AcTcO4Br [C2/m] / r2SCAN / magnitude of ms(Tc) with SOC 0.40 Bohr magnetons
MgMn2Fe2(PO4)4 [P1] / r2SCAN+U / average Bader volume of Mg 4.8 Å^3 / average Bader volume of Mn 9.6 Å^3 / average Bader volume of Fe 9.3 Å^3 / average Bader volume of P 2.8 Å^3 / average Bader volume of O 14.9 Å^3
tetragonal K₂PbHgF₆ [#99] / r2SCAN / number of electrons in occupied 5d states per Hg atom 9.9 / centroid of the occupied Hg 5d PDOS (E_VBM = 0) -4.94 eV / number of electrons in occupied 2p states per F atom 5.7 / centroid of the occupied F 2p PDOS (E_VBM = 0) -3.31 eV
tetragonal Sr₂Pd₃ZnGa₄ [#115] / r2SCAN / orbital-resolved DOS at EF for Sr 4d (eV⁻¹ per Sr atom) 0.47 / orbital-resolved DOS at EF for Pd 4d (eV⁻¹ per Pd atom) 0.22 / orbital-resolved DOS at EF for Zn 3d (eV⁻¹ per Zn atom) 0.014 / orbital-resolved DOS at EF for Ga 4s (eV⁻¹ per Ga atom) 0.057 / orbital-resolved DOS at EF for Ga 4p (eV⁻¹ per Ga atom) 0.59
Rb2TiHF7 [P21/m] / r2SCAN shifted to the HSE06 gap / threshold energy for direct absorption of 1 per micrometer 7.28 eV / calculated absorption threshold measured from the band-gap energy 0.05 eV / threshold energy for direct absorption of 10 per micrometer 7.36 eV / α_dir(589 nm) 0.00 per μm / limiting efficiency of a 0.5-micrometre-thick solar cell based on the direct absorption spectrum 0.0 %
trigonal Cs₂In₆Ge₃Te₁₄ [#164] / r2SCAN+rVV10 / electron density-of-states effective mass 0.54 m0 / effective conduction band density of states (300 K) 1e+19 per cm³ / gap to the next-higher conduction band 0.11 eV / valence-band hole effective mass 1.0 m0 / density-of-states mass md* for holes 1.5 m0 / effective density of states in the valence band at 300 K 4.6e+19 per cm³
rhombohedral LaCo [#166] / r2SCAN+rVV10 / interband ε2 averaged over 800–2500 nm 28
orthorhombic Nb₁₄IrPt [#65] / r2SCAN / unscreened free-carrier plasma energy ħω_p 5.34 eV / minimum unscreened plasma energy over polarizations 4.79 eV / lowest plasmon energy 11.36 eV / plasmonic quality factor −ε1/ε2 at 633 nm 0.42 / opaque-surface solar absorptance α_sol 30 % / visible transmittance T_vis at a film thickness of 10 nm 17 %